| Crystal | Symmetry | Case | measured | Functional | Result |
|---|---|---|---|---|---|
| Ni2ScSi3 | I4/mmm | - | - | PBE | volume 14.3 A^3/atom |
| Ir3Ta | P63/mmc | spin-paired calculation | Ir3Ta (Pm-3m): density 20.6 g/cm³ (approximate) | PBE | crystallographic density D_x 20.84 g/cm^3; cohesive energy of the solid 8.21 eV/atom; DOS at E_F 0.37 per eV per atom |
| C4O2NCl3 | P21 | - | - | r2SCAN+D4 | magnetic moment per atom 0.00 μ_B/atom |
| Rb2HfF6 | Cmcm | - | - | HSE06 | calculated E_g 9.07 eV |
| Fe4TiP12 | Im-3 | - | - | r2SCAN | bulk modulus B 158 GPa |
| CsTl | I4/mmm | - | - | PBE | magnetic moment per atom 0.00 μ_B/atom |
| CaLiP | Pnma | - | - | r2SCAN | crystallographic density D_x 2.27 g/cm^3; signed distance to the hull of all other phases (positive above) -80 meV per atom; cohesive energy of the solid 3.55 eV/atom |
| Fe3ZrN4 | Pm-3m | - | - | r2SCAN | formation energy per atom -0.46 eV/atom |